Relaxed structures from a DFT study of interstitial Li at the Si core of the Frank partial of vacancy type in SiC (P63mc)

They can include metastable forms and reference structures, such as a clean host or a free molecule. Learned potentials proposed many of the starting structures, and made any amorphous part.

The defect in the dipole's cell (C360LiSi360, charge +1), relaxed in r2SCAN:
721
Lattice="15.9459 -19.0004 0.0069 16.0182 19.0004 0.1043 0 0 12.3107" pbc="T T T"
Si 19.472 -8.435 0.049
C 21.251 -8.998 0.052
C 14.196 -6.486 0.05
C 19.48 -6.547 0.072
Si 15.981 -5.928 0.069
Si 21.233 -5.868 0.075
C 16.031 -4.058 0.106
C 21.251 -4.001 0.095
C 10.71 -3.705 0.068
Si 17.793 -3.437 0.111
Si 12.55 -3.335 0.105
C 8.99 2.863 0.12
Si 21.247 3.994 0.148
C 10.689 5.601 0.117
Si 7.118 5.744 0.067
C 16.011 5.928 0.124
C 21.276 5.854 0.107
Si 12.458 6.369 0.12
Si 17.771 6.57 0.116
C 7.126 7.651 0.065
C 12.468 8.249 0.097
C 17.769 8.463 0.091
Si 10.658 8.673 0.087
Si 15.992 9.073 0.092
C 10.661 10.556 0.066
C 17.875 -1.565 0.152
C 12.693 -1.51 0.188
Si 10.982 -0.871 0.237
Si 16.134 -0.935 0.163
Si 21.356 -0.914 0.152
C 16.127 0.93 0.195
Si 14.391 1.549 0.209
Si 19.536 1.552 0.225
C 14.295 3.408 0.164
C 19.493 3.422 0.158
Si 10.736 3.742 0.155
Si 16.033 4.055 0.155
C 11.045 0.918 0.296
C 21.272 0.915 0.307
Si 9.225 1.023 0.399
Si 6.359 0.234 1.222
C 4.493 -0.355 1.344
C 25.256 0.462 1.346
C 7.999 -3.314 1.406
C 2.629 -2.901 1.444
Si 4.461 -2.304 1.418
Si 0.802 0.331 1.43
C 16.784 -16.749 1.469
C 18.618 -14.198 1.519
C 13.232 -14.028 1.501
Si 15.032 -13.48 1.513
Si 20.408 -13.517 1.548
C 15.041 -11.566 1.542
C 9.73 -11.092 1.518
Si 13.285 -10.816 1.536
C 7.945 -8.382 1.501
Si 11.514 -8.142 1.538
C 6.165 -5.671 1.476
Si 7.971 -5.22 1.461
Si 24.226 -1.103 1.54
Si 27.175 0.548 1.489
C 6.349 2.285 1.479
Si 2.669 2.882 1.469
C 20.4 -11.589 1.574
Si 18.608 -10.994 1.562
C 18.597 -9.096 1.581
C 13.265 -8.926 1.554
C 23.923 -8.752 1.601
Si 16.829 -8.455 1.577
Si 22.116 -8.31 1.596
C 16.843 -6.566 1.604
C 22.115 -6.441 1.611
C 11.52 -6.261 1.556
Si 18.608 -5.937 1.615
Si 13.339 -5.829 1.592
Si 23.86 -5.718 1.602
C 18.646 -4.064 1.643
C 13.398 -3.981 1.639
C 23.837 -3.897 1.599
Si 20.394 -3.406 1.643
Si 9.818 -3.009 1.61
Si 25.483 -2.986 1.601
C 29.111 -2.952 1.582
C 30.902 -0.301 1.55
C 27.364 2.53 1.562
Si 29.184 3.045 1.583
Si 8.04 3.306 1.633
Si 23.874 3.807 1.578
C 8.029 5.216 1.618
C 23.932 5.652 1.588
Si 25.751 6.013 1.602
Si 9.777 6.092 1.647
Si 20.414 6.511 1.644
C 9.796 7.977 1.629
Si 7.98 8.369 1.606
C 15.124 8.419 1.635
C 20.418 8.393 1.621
Si 23.993 8.73 1.608
Si 13.329 8.933 1.632
Si 18.656 9.076 1.625
C 13.319 10.835 1.608
C 18.642 10.976 1.606
Si 11.509 11.285 1.604
Si 22.203 11.419 1.602
Si 16.859 11.628 1.605
C 11.494 13.203 1.591
C 16.842 13.553 1.584
Si 13.217 14.063 1.589
Si 18.641 14.172 1.576
Si 14.973 16.753 1.558
Si 15.183 -3.417 1.651
C 15.279 -1.553 1.699
C 20.492 -1.545 1.685
Si 13.552 -0.915 1.726
Si 18.731 -0.937 1.695
Si 16.959 1.561 1.734
C 11.681 3.319 1.706
C 16.897 3.438 1.697
C 22.092 3.361 1.691
Si 13.412 3.987 1.698
Si 18.641 4.056 1.692
C 13.373 5.838 1.664
C 18.641 5.932 1.659
Si 15.126 6.532 1.659
C 9.95 -1.179 1.805
C 13.57 0.926 1.758
C 18.697 0.927 1.754
Si 11.83 1.505 1.809
Si 22.163 1.517 1.882
C 8.766 -0.068 2.047
C 7.282 -0.557 2.612
Si 24.474 1.279 2.832
Si 7.183 -2.507 2.9
Si 3.572 0.308 2.917
C 14.039 -16.687 3.004
Si 15.875 -16.091 3.014
C 15.913 -14.169 3.046
Si 12.379 -13.288 3.045
Si 8.847 -7.844 3.04
C 8.832 -5.945 3.018
Si 5.314 -4.945 3.007
C 5.346 -3.001 2.967
C 1.722 -0.323 2.955
C 28.059 -0.267 3.039
C 3.587 2.238 2.999
Si 5.407 2.909 3.026
Si 17.714 -13.553 3.062
C 17.716 -11.635 3.093
C 12.382 -11.378 3.07
Si 15.943 -10.965 3.087
Si 21.264 -10.887 3.122
Si 10.636 -10.562 3.06
C 15.935 -9.072 3.109
C 21.251 -8.998 3.13
C 10.6 -8.672 3.07
Si 14.178 -8.362 3.101
Si 19.472 -8.435 3.127
Si 24.796 -8.048 3.141
C 14.196 -6.486 3.128
C 24.798 -6.175 3.139
Si 15.981 -5.928 3.146
Si 10.662 -5.568 3.095
Si 26.517 -5.279 3.136
C 10.71 -3.705 3.145
Si 22.985 -3.32 3.138
C 26.49 -3.345 3.129
Si 28.15 -2.338 3.109
C 23.155 -1.422 3.111
Si 29.958 0.363 3.082
C 24.696 3.096 3.094
Si 26.539 3.334 3.113
C 5.383 4.871 3.079
C 26.6 5.253 3.135
Si 7.118 5.744 3.144
Si 23.072 6.335 3.139
C 7.126 7.651 3.143
C 23.076 8.209 3.145
C 10.661 10.556 3.144
C 21.304 10.85 3.143
C 15.975 10.978 3.147
Si 14.176 11.541 3.144
Si 19.539 11.587 3.141
C 14.149 13.485 3.125
C 19.528 13.508 3.119
Si 15.929 14.183 3.118
C 15.901 16.117 3.095
Si 17.731 16.751 3.084
C 19.479 -6.547 3.15
Si 21.233 -5.868 3.153
C 16.031 -4.058 3.183
C 21.25 -4.001 3.173
Si 17.793 -3.437 3.189
Si 12.55 -3.335 3.182
C 17.875 -1.565 3.229
Si 16.134 -0.935 3.24
Si 21.357 -0.914 3.23
C 8.99 2.863 3.197
C 14.295 3.408 3.242
C 19.493 3.422 3.235
Si 10.736 3.742 3.233
Si 21.247 3.993 3.225
Si 16.033 4.055 3.232
C 10.689 5.601 3.195
C 16.011 5.928 3.202
C 21.276 5.853 3.184
Si 12.458 6.369 3.198
Si 17.771 6.57 3.194
C 12.467 8.248 3.175
C 17.769 8.463 3.169
Si 10.658 8.673 3.165
Si 21.321 8.959 3.156
Si 15.992 9.073 3.169
C 12.693 -1.51 3.266
Si 10.982 -0.871 3.315
C 16.127 0.93 3.273
Si 14.391 1.549 3.287
Si 19.539 1.552 3.302
C 11.045 0.918 3.373
C 21.278 0.916 3.383
Si 9.225 1.023 3.477
Si 6.36 0.233 4.3
C 4.495 -0.356 4.421
C 25.257 0.461 4.422
C 16.782 -16.751 4.545
Si 7.971 -5.22 4.539
C 7.999 -3.314 4.484
C 2.627 -2.901 4.521
Si 4.46 -2.304 4.494
Si 0.792 0.328 4.501
Si 2.667 2.881 4.545
C 18.617 -14.199 4.597
C 13.231 -14.032 4.577
Si 15.031 -13.482 4.589
Si 20.407 -13.518 4.625
C 15.041 -11.567 4.62
C 9.73 -11.093 4.595
Si 18.607 -10.995 4.639
Si 13.286 -10.816 4.613
C 13.265 -8.926 4.632
C 7.945 -8.382 4.578
Si 11.514 -8.142 4.616
C 11.52 -6.261 4.634
C 6.165 -5.671 4.553
C 29.109 -2.937 4.643
Si 24.227 -1.105 4.617
C 30.892 -0.305 4.613
Si 27.18 0.537 4.555
C 6.35 2.285 4.556
C 27.364 2.525 4.639
Si 14.97 16.755 4.631
C 20.4 -11.589 4.651
C 18.597 -9.096 4.659
C 23.923 -8.752 4.678
Si 16.829 -8.455 4.655
Si 22.116 -8.309 4.674
C 16.843 -6.566 4.682
C 22.116 -6.44 4.688
Si 18.608 -5.937 4.692
Si 13.339 -5.829 4.669
Si 23.862 -5.716 4.678
C 18.645 -4.064 4.721
C 13.399 -3.981 4.717
C 23.841 -3.895 4.675
Si 15.183 -3.417 4.728
Si 20.393 -3.405 4.72
Si 9.818 -3.009 4.688
Si 25.491 -2.982 4.669
Si 29.184 3.035 4.651
Si 8.04 3.306 4.71
Si 23.875 3.806 4.655
C 8.029 5.216 4.696
C 23.931 5.651 4.666
C 13.373 5.838 4.741
C 18.641 5.932 4.736
Si 25.751 6.011 4.678
Si 9.777 6.092 4.725
Si 15.126 6.532 4.737
Si 20.414 6.511 4.721
C 9.796 7.976 4.706
Si 7.981 8.369 4.683
C 15.123 8.419 4.712
C 20.418 8.393 4.699
Si 23.993 8.73 4.685
Si 13.329 8.933 4.709
Si 18.655 9.077 4.703
C 13.319 10.834 4.685
C 18.642 10.977 4.684
Si 11.51 11.288 4.679
Si 22.203 11.419 4.679
Si 16.859 11.629 4.681
C 11.495 13.207 4.666
C 16.841 13.555 4.66
Si 13.215 14.078 4.658
Si 18.64 14.173 4.653
C 15.279 -1.553 4.777
C 20.492 -1.544 4.762
Si 13.552 -0.915 4.803
Si 18.731 -0.937 4.773
C 13.57 0.926 4.836
C 18.698 0.927 4.831
Si 16.96 1.561 4.811
C 11.681 3.319 4.784
C 16.897 3.438 4.775
C 22.092 3.361 4.768
Si 13.412 3.987 4.776
Si 18.641 4.056 4.769
C 9.951 -1.179 4.883
Si 11.83 1.505 4.887
Si 22.165 1.517 4.96
C 8.766 -0.068 5.125
C 7.283 -0.557 5.69
Si 24.474 1.279 5.905
C 5.346 -3.001 6.044
Si 7.182 -2.507 5.978
C 1.722 -0.323 6.028
Si 3.572 0.308 5.992
C 14.039 -16.687 6.079
Si 15.875 -16.091 6.088
C 15.913 -14.169 6.123
Si 17.714 -13.553 6.139
Si 12.379 -13.287 6.119
C 12.382 -11.378 6.147
Si 10.636 -10.561 6.137
C 10.6 -8.672 6.148
Si 8.847 -7.844 6.117
C 8.832 -5.945 6.096
Si 5.314 -4.945 6.084
C 28.058 -0.268 6.118
Si 29.959 0.363 6.139
C 3.587 2.239 6.075
Si 5.407 2.909 6.103
C 17.716 -11.635 6.171
Si 15.942 -10.965 6.164
Si 21.264 -10.887 6.199
C 15.935 -9.072 6.186
C 21.251 -8.999 6.207
Si 14.178 -8.362 6.178
Si 19.472 -8.435 6.204
Si 24.796 -8.048 6.218
C 14.196 -6.486 6.206
C 19.479 -6.547 6.227
C 24.798 -6.175 6.216
Si 15.981 -5.928 6.224
Si 21.233 -5.868 6.23
Si 10.662 -5.568 6.173
Si 26.517 -5.279 6.21
C 21.25 -4.001 6.25
C 10.71 -3.705 6.223
Si 22.984 -3.319 6.212
C 26.49 -3.346 6.204
Si 28.15 -2.339 6.166
C 23.155 -1.422 6.189
C 24.697 3.096 6.171
Si 26.539 3.335 6.185
C 5.383 4.87 6.157
C 26.6 5.254 6.212
Si 7.118 5.744 6.222
Si 23.072 6.335 6.216
C 7.126 7.651 6.22
C 23.076 8.209 6.223
C 17.769 8.463 6.246
Si 10.658 8.673 6.242
Si 21.321 8.959 6.233
Si 15.992 9.073 6.246
C 10.661 10.556 6.219
C 21.304 10.85 6.221
C 15.975 10.977 6.224
Si 14.176 11.54 6.218
Si 19.539 11.587 6.218
C 14.149 13.484 6.196
C 19.528 13.508 6.196
Si 15.93 14.183 6.194
C 15.901 16.117 6.173
Si 17.731 16.751 6.16
C 16.031 -4.058 6.261
Si 17.793 -3.437 6.267
Si 12.55 -3.335 6.26
C 17.875 -1.564 6.307
C 12.693 -1.51 6.344
Si 16.134 -0.935 6.318
Si 21.357 -0.914 6.307
C 8.99 2.862 6.275
C 14.296 3.408 6.319
C 19.493 3.422 6.313
Si 10.736 3.742 6.31
Si 21.247 3.994 6.302
Si 16.033 4.054 6.31
C 10.689 5.601 6.272
C 16.011 5.928 6.28
C 21.276 5.854 6.262
Si 12.458 6.369 6.275
Si 17.771 6.57 6.271
C 12.467 8.248 6.253
Si 10.982 -0.871 6.393
C 16.128 0.93 6.351
Si 14.391 1.549 6.365
Si 19.539 1.552 6.379
C 11.045 0.918 6.451
C 21.278 0.916 6.461
Si 9.225 1.023 6.554
Si 6.359 0.234 7.378
C 4.493 -0.355 7.499
C 25.257 0.462 7.501
C 16.785 -16.749 7.621
C 6.165 -5.671 7.631
Si 7.971 -5.22 7.617
C 7.999 -3.314 7.561
C 2.629 -2.901 7.597
Si 4.461 -2.304 7.571
Si 0.803 0.33 7.571
Si 27.178 0.548 7.623
C 6.349 2.285 7.634
Si 2.669 2.882 7.622
C 18.618 -14.198 7.674
C 13.232 -14.028 7.653
Si 15.032 -13.48 7.665
Si 20.408 -13.517 7.702
C 15.041 -11.565 7.697
C 20.4 -11.589 7.729
C 9.73 -11.092 7.672
Si 18.608 -10.994 7.716
Si 13.285 -10.816 7.69
C 18.597 -9.096 7.736
C 13.265 -8.926 7.71
Si 16.829 -8.455 7.732
C 7.945 -8.382 7.656
Si 11.514 -8.142 7.693
C 11.52 -6.261 7.712
Si 13.339 -5.829 7.747
Si 25.481 -2.987 7.736
C 29.112 -2.955 7.702
Si 24.226 -1.104 7.695
C 30.902 -0.302 7.676
C 27.365 2.531 7.715
Si 29.184 3.046 7.719
Si 23.874 3.808 7.73
C 23.931 5.652 7.742
C 11.494 13.202 7.742
C 16.842 13.552 7.736
Si 13.218 14.06 7.726
Si 18.641 14.172 7.73
Si 14.973 16.753 7.704
C 23.922 -8.752 7.755
Si 22.116 -8.31 7.751
C 16.843 -6.566 7.76
C 22.115 -6.441 7.765
Si 18.608 -5.937 7.77
Si 23.86 -5.719 7.754
C 18.646 -4.064 7.799
C 13.398 -3.981 7.794
C 23.836 -3.897 7.751
Si 15.183 -3.417 7.806
Si 20.394 -3.406 7.798
Si 9.818 -3.009 7.765
C 20.492 -1.544 7.84
Si 8.04 3.306 7.788
C 22.091 3.363 7.846
Si 18.641 4.056 7.847
C 8.029 5.216 7.774
C 13.373 5.838 7.819
C 18.642 5.932 7.814
Si 25.751 6.013 7.754
Si 9.777 6.092 7.802
Si 15.126 6.532 7.814
Si 20.414 6.511 7.799
C 9.796 7.976 7.784
Si 7.98 8.368 7.76
C 15.124 8.419 7.79
C 20.418 8.393 7.777
Si 23.993 8.73 7.763
Si 13.329 8.932 7.786
Si 18.656 9.076 7.78
C 13.319 10.835 7.762
C 18.642 10.976 7.761
Si 11.509 11.284 7.755
Si 22.203 11.419 7.757
Si 16.86 11.627 7.758
C 15.279 -1.553 7.855
Si 13.552 -0.915 7.881
Si 18.731 -0.937 7.851
C 13.57 0.926 7.914
C 18.699 0.928 7.909
Si 16.96 1.561 7.889
C 11.681 3.319 7.862
C 16.897 3.438 7.852
Si 13.412 3.987 7.853
C 9.95 -1.179 7.961
Si 11.83 1.505 7.965
Si 22.162 1.519 8.037
C 8.766 -0.068 8.202
C 7.282 -0.557 8.767
Si 24.465 1.285 8.976
C 5.346 -3.001 9.122
Si 7.183 -2.507 9.055
C 1.715 -0.324 9.107
Si 3.572 0.309 9.071
C 14.048 -16.664 9.151
Si 15.886 -16.08 9.164
C 15.916 -14.164 9.201
Si 17.717 -13.549 9.216
Si 12.381 -13.287 9.197
C 17.717 -11.634 9.248
C 12.383 -11.378 9.225
Si 15.943 -10.964 9.242
Si 10.636 -10.562 9.215
C 10.6 -8.673 9.226
Si 8.847 -7.844 9.195
C 8.832 -5.945 9.174
Si 5.314 -4.945 9.162
Si 28.117 -2.433 9.195
C 28.052 -0.238 9.187
Si 30.001 0.422 9.169
C 3.587 2.239 9.153
Si 5.407 2.909 9.181
C 24.695 3.1 9.247
C 5.383 4.871 9.234
C 15.909 16.11 9.243
Si 17.739 16.751 9.236
Si 21.264 -10.887 9.277
C 15.935 -9.071 9.264
C 21.251 -8.998 9.285
Si 14.178 -8.362 9.256
Si 19.472 -8.435 9.282
Si 24.794 -8.052 9.295
C 14.196 -6.485 9.283
C 19.48 -6.547 9.305
C 24.794 -6.18 9.293
Si 15.981 -5.928 9.302
Si 21.233 -5.869 9.308
Si 10.662 -5.568 9.25
Si 26.51 -5.299 9.286
C 16.031 -4.058 9.339
C 21.251 -4.001 9.328
C 10.71 -3.705 9.301
Si 17.793 -3.437 9.344
C 26.472 -3.37 9.276
Si 12.55 -3.335 9.338
Si 22.986 -3.32 9.29
C 23.157 -1.423 9.266
Si 26.536 3.345 9.259
C 26.6 5.258 9.288
C 10.689 5.601 9.35
Si 7.118 5.744 9.299
C 21.276 5.854 9.34
Si 23.073 6.335 9.294
Si 17.771 6.57 9.349
C 7.126 7.651 9.297
C 12.468 8.249 9.33
C 23.076 8.209 9.3
C 17.769 8.463 9.324
Si 10.659 8.672 9.32
Si 21.321 8.959 9.311
Si 15.992 9.073 9.324
C 10.661 10.556 9.298
C 21.304 10.85 9.298
C 15.975 10.978 9.302
Si 14.175 11.539 9.297
Si 19.539 11.586 9.296
C 14.146 13.488 9.276
C 19.528 13.508 9.274
Si 15.933 14.174 9.27
C 17.875 -1.565 9.385
C 12.693 -1.51 9.421
Si 16.134 -0.935 9.396
Si 21.357 -0.914 9.385
C 16.128 0.93 9.428
Si 14.391 1.549 9.442
C 8.99 2.863 9.353
C 14.296 3.408 9.397
C 19.493 3.422 9.391
Si 10.736 3.742 9.388
Si 21.247 3.994 9.38
Si 16.033 4.055 9.387
C 16.011 5.928 9.357
Si 12.458 6.369 9.353
Si 10.982 -0.871 9.47
C 11.045 0.918 9.529
C 21.279 0.916 9.54
Si 19.539 1.552 9.458
Si 9.225 1.023 9.632
Si 6.36 0.234 10.455
C 7.999 -3.314 10.639
Si 4.462 -2.304 10.65
C 4.493 -0.355 10.577
C 25.234 0.473 10.576
C 16.781 -16.749 10.7
C 13.233 -14.031 10.732
Si 15.034 -13.479 10.745
C 7.945 -8.382 10.734
C 6.165 -5.671 10.709
Si 7.971 -5.22 10.694
C 2.628 -2.901 10.676
Si 0.8 0.332 10.656
Si 27.128 0.602 10.706
C 6.349 2.285 10.712
Si 2.67 2.882 10.701
C 18.618 -14.199 10.752
Si 20.408 -13.517 10.78
C 15.041 -11.565 10.775
C 20.401 -11.589 10.807
C 9.73 -11.092 10.75
Si 18.608 -10.994 10.794
Si 13.286 -10.815 10.769
C 18.597 -9.095 10.814
C 13.265 -8.926 10.787
C 23.922 -8.753 10.834
Si 16.829 -8.454 10.81
Si 22.116 -8.31 10.829
Si 11.513 -8.142 10.771
C 16.844 -6.566 10.837
C 22.116 -6.44 10.844
C 11.52 -6.261 10.789
Si 18.609 -5.937 10.847
Si 13.339 -5.829 10.825
Si 23.86 -5.719 10.834
C 23.841 -3.896 10.831
Si 9.818 -3.009 10.843
Si 25.488 -2.986 10.825
C 29.098 -2.941 10.798
Si 24.224 -1.105 10.773
Li 28.974 -0.951 10.759
C 30.878 -0.298 10.769
C 27.359 2.545 10.793
Si 29.187 3.044 10.806
Si 23.874 3.807 10.81
C 23.932 5.652 10.821
Si 25.751 6.013 10.833
Si 7.98 8.368 10.839
Si 23.993 8.73 10.841
C 13.319 10.835 10.841
C 18.642 10.976 10.839
Si 11.509 11.283 10.835
Si 22.203 11.419 10.835
Si 16.86 11.627 10.837
C 11.491 13.203 10.822
C 16.841 13.553 10.815
Si 13.215 14.057 10.814
Si 18.641 14.172 10.808
Si 15.025 16.717 10.787
C 18.646 -4.064 10.876
C 13.398 -3.981 10.872
Si 15.183 -3.417 10.884
Si 20.394 -3.406 10.876
C 15.279 -1.553 10.932
C 20.492 -1.545 10.917
Si 18.731 -0.937 10.928
Si 8.04 3.306 10.865
C 11.681 3.319 10.939
C 16.897 3.438 10.93
C 22.091 3.362 10.924
Si 13.412 3.987 10.931
Si 18.641 4.056 10.925
C 8.029 5.216 10.851
C 13.373 5.838 10.897
C 18.642 5.932 10.892
Si 9.777 6.092 10.88
Si 15.126 6.532 10.892
Si 20.414 6.511 10.877
C 9.796 7.976 10.862
C 15.124 8.419 10.868
C 20.418 8.393 10.854
Si 13.329 8.932 10.865
Si 18.656 9.076 10.858
C 9.95 -1.178 11.038
Si 13.552 -0.915 10.959
C 13.57 0.926 10.991
C 18.697 0.927 10.986
Si 11.83 1.505 11.042
Si 16.959 1.561 10.966
Si 22.159 1.519 11.121
C 8.766 -0.068 11.28
C 7.282 -0.557 11.845
Si 7.183 -2.507 12.133
Si 3.572 0.309 12.148
Si 24.46 1.284 12.073
C 14.047 -16.665 12.243
Si 15.885 -16.08 12.248
Si 5.314 -4.945 12.24
C 5.346 -3.001 12.2
C 1.715 -0.324 12.186
C 3.587 2.239 12.231
C 15.916 -14.164 12.279
Si 17.717 -13.55 12.295
Si 12.38 -13.287 12.277
C 17.717 -11.634 12.326
C 12.383 -11.378 12.303
Si 15.943 -10.965 12.32
Si 10.636 -10.562 12.293
C 15.935 -9.071 12.341
C 10.6 -8.673 12.303
Si 14.178 -8.362 12.334
Si 8.847 -7.844 12.273
C 8.832 -5.945 12.251
Si 10.662 -5.568 12.328
C 23.156 -1.421 12.343
C 28.049 -0.236 12.287
Si 5.407 2.909 12.259
C 24.696 3.1 12.328
Si 26.536 3.343 12.349
C 5.383 4.871 12.312
C 15.909 16.11 12.336
Si 17.739 16.751 12.319
Si 21.264 -10.887 12.355
Si 24.794 -8.051 12.374
C 24.795 -6.179 12.372
Si 26.511 -5.296 12.371
C 26.474 -3.365 12.367
Si 22.986 -3.319 12.37
Si 28.121 -2.421 12.39
Si 30 0.421 12.362
C 26.6 5.257 12.369
Si 23.073 6.335 12.372
C 23.076 8.209 12.378
Si 21.321 8.959 12.389
C 21.304 10.85 12.376
C 15.975 10.979 12.38
Si 14.175 11.539 12.376
Si 19.539 11.586 12.374
C 14.147 13.488 12.357
C 19.528 13.508 12.352
Si 15.933 14.174 12.354
